Within DFT-r2SCAN, Sc_Si-F_C in 4H-silicon carbide (space group P6₃mc, #186) (4H polytype, charge -1, C1 symmetry, atom: the defect's F, with 1 Si and 1 Sc as neighbours) is found to have a single-atom (Einstein) wavenumber (stiffest axis, with all other atoms held) of 745 cm-1, a single-atom (Einstein) wavenumber (middle axis, with all other atoms held) of 267 cm-1 and a single-atom (Einstein) wavenumber (softest axis, with all other atoms held) of 172 cm-1.

Within HSE06 at r²SCAN's lattice, S_C-S_C in diamond (carbon) (charge +1, C2h symmetry, atom: the other of the defect's two S, with 3 C and 1 S as neighbours) is found to have a single-atom (Einstein) wavenumber (stiffest axis, with all other atoms held) of 849 cm-1.

Within DFT-r2SCAN, Sn_Ga-B_Ga in zincblende gallium arsenide (charge +1, Cs symmetry, atom: the defect's B, with 4 As as neighbours) is found to have a single-atom (Einstein) wavenumber (stiffest axis, with all other atoms held) of 486 cm-1, a single-atom (Einstein) wavenumber (middle axis, with all other atoms held) of 483 cm-1 and a single-atom (Einstein) wavenumber (softest axis, with all other atoms held) of 471 cm-1.

Within DFT-r2SCAN, Hᵢ-Sr_Hf in ferroelectric orthorhombic hafnium oxide (charge -3, C1 symmetry, atom: the defect's H, with 2 Hf, 4 O and 1 Sr as neighbours) is found to have a single-atom (Einstein) wavenumber (stiffest axis, with all other atoms held) of 1473 cm-1, a single-atom (Einstein) wavenumber (middle axis, with all other atoms held) of 1271 cm-1 and a single-atom (Einstein) wavenumber (softest axis, with all other atoms held) of 1117 cm-1.